Calculated properties

[RPBE//r2SCAN+rVV10] bare a-Al₂O₃ slab, reaction AlCl3* + TMEDA(g) → AlCl3(TMEDA)* (TMEDA = tetramethylethylenediamine) at a top Al atom (originally bonded to 3 O), surface unit cell of 1.11 nm² (remark: not checked against measurements; a state may be metastable; one patch of a glass that a learned potential made): ligand-uptake reaction energy = 0.18 eV
[rev-vdW-DF2//r2SCAN+rVV10] F-covered amorphous HfO₂ (6.7 F atoms/nm²), reaction Hf(C2H5)* + F* + C2H6(g) → Hf(C2H5)2* + HF(g) at a top Hf atom (originally bonded to 5 F and 1 O), surface unit cell of 1.19 nm² (remark: not checked against measurements; a state may be metastable; one patch of a glass that a learned potential made; the surface is metastable, as it has a lower form): ligand-uptake reaction energy = 2.63 eV
[ωB97M-V//r2SCAN+rVV10] α-AlF₃(01-12) with an added AlF₃ monomer, reaction Al(C2H5)2* + F* + Zn(C2H5)2(g) → Al(C2H5)3* + ZnF(C2H5)(g) at the added Al atom (originally bonded to 5 F), surface unit cell of 1.92 nm² (remark: not checked against measurements; a state may be metastable): ligand-uptake reaction energy = 1.69 eV